First-principles data

| Compound | Space group | System | Method | Electron affinity χ [eV] |
|---|---|---|---|---|
| AgBiFe2O6(O2) | P1, No. 1 | (-112) face, Ag-terminated, with O beneath, from the bulk band edges | DFT (r2SCAN) | 5.37 |
| LaGaOSe2(110) | Pca21, No. 29 | LaSe-terminated, with Ga beneath, from the bulk band edges | hybrid DFT (HSE06) | 3.01 |
| Sr2Ni(PO4)2(100) | P21/c, No. 14 | O-terminated, with Sr beneath, from the bulk band edges | hybrid DFT (HSE06) | 1.09 |
| ZnSn2O5 | Cmcm | (001) surface, ending in ZnO over O, from the bulk band edges | DFT (r2SCAN) | 4.25 |
| Zn2TeSe(30-1) | Cm, No. 8 | terminated by ZnTeSe (out of Zn3Te2Se2), with Zn beneath, from the bulk band edges | hybrid DFT (HSE06) | 3.70 |
| GdNbO4 | C2/c | (010) surface, ending in 2 O over Gd, from the bulk band edges | DFT (r2SCAN) | 3.42 |
| InGaO3(10-11) | R-3, No. 148 | O-terminated, with Ga beneath, from the bulk band edges | hybrid DFT (HSE06) | 5.53 |
| IrSbP(001) | P21/c, No. 14 | Sb-terminated, with P beneath, from the bulk band edges | hybrid DFT (HSE06) | 3.70 |
| Ni3Sn(PO4)4(010) | Pm, No. 6 | O-terminated, with O and NiSnP2O4 beneath, from the bulk band edges | hybrid DFT (HSE06) | 6.92 |
| LiYW2O8(100) | P2/c, No. 13 | terminated by half a layer of Li, with O beneath, from the bulk band edges | hybrid DFT (HSE06) | 3.22 |
| Rb2NaMnO4(10-1) | P21/m, No. 11 | Rb-terminated, with O beneath, from the bulk band edges | r2SCAN+U | 0.95 |
| orthorhombic Zr2WO4(PO4)2(010) | - | terminated by 2 O, with 2 O (out of WO2), W (out of WO2) and 2 P beneath, from the bulk band edges | DFT (r2SCAN) | 6.07 |
| C26H28CdN4O8(010) | P-1, No. 2 | H-terminated, with half a layer of H, CH, C2ON, CH (out of CH2), H (out of CH2), C, C, C, C, H, half a layer of H, CN and H beneath, from the bulk band edges | hybrid DFT (HSE06) | 1.32 |
| ferruccite (NaBF4) | Cmcm | (001) surface, ending in F over NaBF2, from the bulk band edges | DFT (r2SCAN) | 0.78 |
| SrB4O7(100) | Pmn21, No. 31 | terminated by half a layer of SrO, with B beneath, from the bulk band edges | hybrid DFT (HSE06) | -3.06 |
| MnAlCrO4 spinel(110) | Imma, No. 74 | terminated by half a layer of Mn, with 2 O beneath, from the bulk band edges | r2SCAN+U | 2.19 |
| Ag2Ga2Te3S(110) | C2, No. 5 | Ag-terminated, with Te beneath, from the bulk band edges | r2SCAN+rVV10 | 4.30 |
| Y3Cu3Sb4(211) | I-43d, No. 220 | Sb-terminated, with Y beneath, from the bulk band edges | DFT (r2SCAN) | 3.70 |
| Ga2GeO5(110) | Pnnm, No. 58 | terminated by 2 O, with half a layer of Ga2Ge2O2 and O beneath, from the bulk band edges | hybrid DFT (HSE06) | 5.75 |
| Y2FeCrO6(10-1) | P21/c, No. 14 | O-terminated, with 2 O and Y beneath, from the bulk band edges | r2SCAN+U | 2.87 |
| LaBi2O4I(102) | P4/mmm, No. 123 | O-terminated, with O and LaBi2I beneath, from the bulk band edges | hybrid DFT (HSE06) | 4.03 |
| CaFe3O5(001) | Cmcm, No. 63 | CaO-terminated, with O beneath, from the bulk band edges | hybrid DFT (HSE06) | 1.56 |
| ZnAl2S4 | I-4 | (110) surface, ending in half a plane of AlS2 over ZnAlS2, from the bulk band edges | DFT (r2SCAN) | 3.84 |
| KCdZn2(BO3)2F(0001) | P-31c, No. 163 | KF-terminated, with Zn beneath, from the bulk band edges | hybrid DFT (HSE06) | 1.26 |